First-principles data

According to r²SCAN, Sc2PtB3C3Bi (R3) has a K0 of 120 GPa.